DFT results

Compound  Symmetry  Case  Theory  Remark  Result
FeCoPdNi  Pmmm  -  vdW-DF-cx  -  average DOS within approximately ±0.2 eV of the Fermi level 0.743 states/eV per atom; average Fermi velocity 3.537 10⁵ m/s; electron spin polarization in an energy window around EF -57.84 %; largest atomic spin magnetic moment 2.840 Bohr magnetons
In₂GaP₂Bi  P3m1  -1.5% biaxial strain in the (0001) plane, other dimensions held  LDA  -  average DOS within approximately ±0.2 eV of the Fermi level 0.029 states/eV per atom; E(ε) − E(0) 5.802 meV per atom; direction-averaged in-plane stress σip (positive for tension) -2.423 GPa
Y₂MnTiO₆  P4/mmm  -  PBE  -  average DOS within approximately ±0.2 eV of the Fermi level 0.334 states/eV per atom
Ti2PtPdSi4  Pm  at 10 GPa  PBE  -  average DOS within approximately ±0.2 eV of the Fermi level 0.405 states/eV per atom
HfVN₂  P-6m2  -  LAK  -  average DOS within approximately ±0.2 eV of the Fermi level 0.468 states/eV per atom; average Fermi velocity 3.160 10⁵ m/s
Pb₂HfNbO₆  P4/mmm  -  PBEsol  -  average DOS within approximately ±0.2 eV of the Fermi level 0.432 states/eV per atom
SbAs₇  Pm  +1.5% biaxial strain in the (100) plane  PBE+D3  doubtful  average DOS within approximately ±0.2 eV of the Fermi level 0.097 states/eV per atom
PtPdSi₄  R-3m  +3% shear strain between [1-100] and [0001]  RPBE  -  average DOS within approximately ±0.2 eV of the Fermi level 0.441 states/eV per atom
W₃SiC₄  P-43m  -  r²SCAN  -  average DOS within approximately ±0.2 eV of the Fermi level 0.468 states/eV per atom
IrNiSi₂  Pmm2  +2% biaxial strain in the (001) plane  PBE  -  average DOS within approximately ±0.2 eV of the Fermi level 0.300 states/eV per atom; average Fermi velocity 5.263 10⁵ m/s
TiCoGa₅  P4/mmm  -1% uniaxial strain along [001]  PBE  -  average DOS within approximately ±0.2 eV of the Fermi level 0.428 states/eV per atom; E(ε) − E(0) 0.848 meV per atom; σ (uniaxial, tension positive) -1.421 GPa
Ru₃Ni  Immm  -  PBEsol  -  average DOS within approximately ±0.2 eV of the Fermi level 1.116 states/eV per atom; average Fermi velocity 3.445 10⁵ m/s
GeAs₂S₂Te₂  I-4m2  -  r²SCAN  doubtful  average DOS within approximately ±0.2 eV of the Fermi level 0.280 states/eV per atom
Si₃CGe₂  P3m1  -  rSCAN  -  average DOS within approximately ±0.2 eV of the Fermi level 0.099 states/eV per atom
Sr₂CeWS₆  P4/mmm  at 4 GPa  PBEsol  doubtful  average DOS within approximately ±0.2 eV of the Fermi level 0.425 states/eV per atom; largest atomic spin magnetic moment 0.000 Bohr magnetons
MnFeNi6  P4/mmm  -1.2% biaxial strain in the (001) plane  LDA  -  average DOS within approximately ±0.2 eV of the Fermi level 0.893 states/eV per atom; electron spin polarization in an energy window around EF -16.29 %; largest atomic spin magnetic moment 2.884 Bohr magnetons